Computed values

hybrid DFT (HSE06) predicts that Ga6As5N in No. 157 has an enthalpy of formation of -0.38 eV atom⁻¹.

PET-OMat-S (machine-learned potential) gives Pb3ZnS2Te2 in No. 160 an enthalpy of formation of -0.37 eV atom⁻¹.

PBEsol+D3(BJ) gives Sr2Zn3 in No. 164 an enthalpy of formation of -0.11 eV atom⁻¹.

AM05 predicts that Ba2LaO3F in No. 129 (remark: doubtful: it includes the strain energy of another functional's geometry) has an enthalpy of formation of -3.16 eV atom⁻¹.

DFT (r2SCAN) gives Ga3AlP2Bi2 in No. 156 an enthalpy of formation of -0.17 eV atom⁻¹.

DFT (PBEsol) gives NaInI4 in I-4 an enthalpy of formation of -0.93 eV atom⁻¹.

WC gives β-PtI2 (remark: doubtful: it includes the strain energy of another functional's geometry) an enthalpy of formation of -0.31 eV atom⁻¹. Experiment gives PtI2 (phase not stated) a formation enthalpy of -17 kJ/mol, or -0.0587 eV/atom (298.15 K).

SCAN predicts that ScSeF in No. 129 (remark: doubtful: it includes the strain energy of another functional's geometry) has an enthalpy of formation of -2.84 eV atom⁻¹.

MACE-MPA-0 (machine-learned potential) gives Sc3HfZn4 in No. 123 an enthalpy of formation of -0.33 eV atom⁻¹.

HSE06+D3(BJ) predicts that Re2MoS5Te in No. 156 (remark: doubtful: it includes the strain energy of another functional's geometry) has an enthalpy of formation of -0.47 eV atom⁻¹.

DFT-LDA gives NaAlSnTe4 in I-4 an enthalpy of formation of -0.40 eV atom⁻¹.

PET-OMAD-S (machine-learned potential) gives B5P2As2Sb in No. 44 an enthalpy of formation of -0.07 eV atom⁻¹.

revTPSS gives Al6PAs2Sb3 in No. 156 (remark: doubtful: it includes the strain energy of another functional's geometry) an enthalpy of formation of -0.23 eV atom⁻¹.

DFT (r2SCAN) gives LaPdZn2Si in No. 107 an enthalpy of formation of -0.65 eV atom⁻¹.

hybrid DFT (HSE06) gives NiCu3 in No. 65 (remark: doubtful: it includes the strain energy of another functional's geometry) an enthalpy of formation of 0.07 eV atom⁻¹.

vdW-DF-cx predicts that Ba3Pd3Zn3GaSi2 in Cm has an enthalpy of formation of -0.49 eV atom⁻¹.

DFT (r2SCAN) predicts that Pd6CuAg2Zn3 in No. 2 has an enthalpy of formation of -0.26 eV atom⁻¹.

DFT-LDA predicts that Zr2AgIn in No. 47 has an enthalpy of formation of -0.26 eV atom⁻¹.

PBEsol+D3(BJ) gives SiSbH in No. 156 (remark: doubtful: it relaxed to a cell whose proportions differ from the given one's by over 8%) an enthalpy of formation of 0.20 eV atom⁻¹.

DFT (PBEsol) predicts that YSc4AlN6 in No. 47 has an enthalpy of formation of -1.80 eV atom⁻¹.

DFT (r2SCAN) predicts that Zr2In in P63/mmc has an enthalpy of formation of -0.35 eV atom⁻¹.

hybrid DFT (HSE06) gives Mn2SnTe4 in No. 65 (remark: not the ground state) an enthalpy of formation of -0.43 eV atom⁻¹.

DFT-LDA gives La3Au in No. 123 (remark: doubtful: it includes the strain energy of another functional's geometry) an enthalpy of formation of -0.33 eV atom⁻¹.

SevenNet-0 (machine-learned potential) predicts that SrSc2O4 in P21/m has an enthalpy of formation of -3.38 eV atom⁻¹.